Simulation summary

ScRhPo in F-43m, #216 by r²SCAN → calculated E_g 0.00 eV
Y2Mn2Ga2C in C2/m, #12 by r²SCAN → calculated E_g 0.00 eV
Rb2PbP2O7 in C2/c, #15 by HSE06 → calculated E_g 5.77 eV
IrGaAl2 in Cmcm by r²SCAN → calculated E_g 0.00 eV
CsCaTiBr6 in C2, #5 by HSE06 → calculated E_g 2.66 eV
Ba2Ca2BiAsO in I4mm, #107 by r2SCAN+rVV10 → calculated E_g 0.64 eV
FeNi6Zn in P4/mmm, #123 by HSE06 → calculated E_g 0.00 eV
TiCu4Zn3 in P4/mmm by r²SCAN → calculated E_g 0.00 eV
CaZnAs in C2/m, #12 by HSE06 → calculated E_g 0.26 eV
LiSrLuS3 in C2/m, #12 by r²SCAN → calculated E_g 2.10 eV
CoSb2O3I2 in P-1, #2 by HSE06 → calculated E_g 3.02 eV
YInTe2 in P3m1, #156 by HSE06 → calculated E_g 1.02 eV
PbSn(AsO4)2 in C2/m by HSE06 → calculated E_g 4.44 eV
Rb4CdNp3O12 in Im-3m, #229 by HSE06 → calculated E_g 3.39 eV
ScCo3 in P6_3/mmc, #194 by HSE06 → calculated E_g 0.00 eV
GdU4N4S5 in I4/mmm, #139 by HSE06 → calculated E_g 0.00 eV
C16H12FeO2Se in P-1, #2 by HSE06 → calculated E_g 2.73 eV
Sc3CoRuGa4 in P-6 by r²SCAN → calculated E_g 0.00 eV
NiSnCl6 in P-31c, #163 by HSE06 → calculated E_g 4.18 eV
BaTe3 in P-42_1m, #113 by GW (G0W0 from r2SCAN) → calculated E_g 1.66 eV
LiHP2O6 in C2/c by HSE06 → calculated E_g 7.76 eV
C3H9Li2NO7S in P-1, #2 by HSE06 → calculated E_g 7.20 eV
Na2CuSi4O10 in P-1, #2 by r2SCAN+U → calculated E_g 2.96 eV
NaEuPS4 in P2_1/m, #11 by HSE06 → calculated E_g 2.08 eV